DFT results

formula & case & functional & remark & thermodynamic charge-state transition energy (-1/-2) from the valence band top of Al$_{0.5}$Ga$_{0.5}$N [eV] & thermodynamic transition level (-1/-2), energy below the conduction band edge of Al$_{0.5}$Ga$_{0.5}$N [eV] & thermodynamic charge-state transition energy (-2/-3) from the valence band top of GaN [eV] & thermodynamic transition level (-2/-3), energy below the conduction band edge of GaN [eV] & thermodynamic charge-state transition energy (-2/-3) from the valence band top of Al$_{0.5}$Ga$_{0.5}$N [eV] & thermodynamic transition level (-2/-3), energy below the conduction band edge of Al$_{0.5}$Ga$_{0.5}$N [eV] \\
\hline
V_Ga close to the coherent Al$_{0.5}$Ga$_{0.5}$N/GaN(0001) heterointerface, Al$_{0.5}$Ga$_{0.5}$N strained to GaN & in GaN, 4.2 Å from interface 2 (GaN (000$\bar{1}$), N face, against Al$_{0.5}$Ga$_{0.5}$N), 4 N neighbours & HSE & one site in one model; this method missed its lab check & 2.09 & 2.06 & 2.24 & 0.97 & 2.50 & 1.64 \\